crystal; space group; method; remark; ΔE relative to P63mc [meV per atom]
SiC; P3m1; r2SCAN+D3(BJ); doubtful: it includes the strain energy of another functional's geometry; 0.97